Computed values

formula	symmetry	case	method	remark	highest zone-center phonon frequency [cm-1]
chalcopyrite CdSnAs2	I-42d	+2% uniaxial strain along [110]	r2SCAN	without LO-TO splitting	224